DFT results

compound	space group	case	method	remark	interstitial Ar–vacancy binding energy without zero-point correction (positive = attractive) [eV]	energy released when the vacancy captures an interstitial Ar atom (positive if exothermic, with r²SCAN zero-point correction) [eV]
iridium dioxide	P4_2/mnm	Ar bound to the Ir vacancy, argon with 6 O in its first coordination shell	PBEsol on rescaled r2SCAN geometries	not checked against measurements	4.21	4.22
tantalum mononitride	P-62m	Ar bound to the N vacancy, Ar coordinated by 5 Ta and 4 N	PBEsol on rescaled r2SCAN geometries	not checked against measurements; the small cell strains the interstitial, raising its energy	2.04	2.06
Ni2Al3	P-3m1	Ar bound to the Ni vacancy, Ar coordination: 6 Al + 1 Ni, off-lattice host Al	r2SCAN+rVV10 on rescaled r2SCAN geometries	not checked against measurements	1.45	1.47